Simulation summary

PBEsol on HSE06 geometries run on SiO₂ layer on the 4H-SiC(11̄00) surface, interstitial C (charge +1; spin moment 1 μB; 0.9 Å into the 4H-SiC from the interface; nearest its centre are C at 0.0 Å, C at 1.5 Å and C at 1.5 Å) in a stack (remark: atoms' shifts narrowly missed their lab check; one small model of the interface; includes a wider rearrangement of the stack; atoms move off their sites) finished: defect-induced initial-state Si 2p binding-energy shift for one atom 2.9 Å from the defect center (lower-valued of 2 site types at that distance) = 0.62 eV, defect-induced chemical shift of the silicon 2p binding energy (initial state, one atom, higher-valued of 2 environments at 2.9 Å from the defect centre) = 0.85 eV, defect-induced initial-state Si 2p binding-energy shift for one atom 3.0 Å from the defect center (lower-valued of 2 site types at that distance) = 0.47 eV, defect-induced chemical shift of the silicon 2p binding energy (initial state, one atom, higher-valued of 2 environments at 3.0 Å from the defect centre) = 0.53 eV, C 1s ΔBE due to the defect (initial state, single atom, r = 3.0 Å from the defect centre) = 0.36 eV, defect-induced initial-state Si 2p binding-energy shift for one atom 3.1 Å from the defect center (lower-valued of 2 site types at that distance) = 0.77 eV